DFT results

Ga₃Ti₁₀As₃ (P6̄2m) by r2SCAN-L → density of states within about 0.4 eV of the Fermi energy 0.760 states/eV per atom
ZnAcPO (P4/nmm), (100) slab, 18.3-Å-thick slab by mBEEF → VBM depth below vacuum 4.00 eV
Co₈Si (I4/mmm), substitutional Fe impurity at the Co site (next to 11 Co and 1 Si), 1 of 24 replaced by GAM → density of states within about 0.4 eV of the Fermi energy 1.074 states/eV per atom, spin polarization around the Fermi energy -70.05 %, total spin magnetic moment of the cell 40.76 μ_B, largest local spin magnetic moment μ_spin 2.760 μ_B
Cu₅Au₆Ni (Immm), (001) slab, 17.9-Å-thick slab by HSE06 hybrid DFT → calculated electronic band gap 0.00 eV
Pb₂BaBr₃I₃ (P6̄) by r2SCAN meta-GGA → ΔE_f -1.49 eV/atom
GaLiSi₂O₆ clinopyroxene (C2/c), substitutional Sb impurity at the Si site, 1 of 8 replaced by PBEsol+D3(BJ) → total spin magnetic moment of the cell 1 μ_B, largest local spin magnetic moment μ_spin 0.313 μ_B
ZrLaSbO₆ (P312), (112̄0) slab, 8.1-Å-thick slab by DFT (PBEsol) → surface energy σ 1.22 J m⁻²
CoFe₃ (P4/nmm), (100) slab, 4.2-Å-thick slab by SevenNet-l3i5 (machine-learned potential) → surface energy σ 2.58 J m⁻²
Pb₂CaTe₃ (Immm), (010) slab, 6.4-Å-thick slab by SevenNet-0 (machine-learned potential) → surface energy σ 0.14 J m⁻²
PtS₂ (P6₃mc), sheet, 2 monolayers by HSE06+D3(BJ) (remark: doubtful) → EA 4.56 eV
B2 AgLa, substitutional Pd impurity at the Ag site, 1 of 16 replaced by r2SCAN+SOC → density of states within about 0.4 eV of the Fermi energy 0.954 states/eV per atom
Mg5La2Y (I4/mmm), (110) surface, 12.9 Å film by r2SCAN+SOC → density of states within about 0.2 eV of the Fermi energy 0.945 states/eV per atom
Sr2VN3 (C2/c), (001) surface, 18.3 Å film by HSE06 hybrid DFT → surface energy σ 0.97 J m⁻²
SrSeO₄ (Cmcm), (001) slab, 11.3-Å-thick slab by HSE06 hybrid DFT → calculated electronic band gap 5.92 eV
TiW₂SiC₄ (P3m1), (112̄0) slab, 8.0-Å-thick slab by r2SCAN+SOC (remark: doubtful: the gap is so narrow that the bands may be crossed or inverted) → calculated electronic band gap 0.09 eV
TmH3 (P63/mmc) by OFR2 → density of states within about 0.4 eV of the Fermi energy 0.591 states/eV per atom, spin polarization around the Fermi energy -91.03 %, largest local spin magnetic moment μ_spin 1.749 μ_B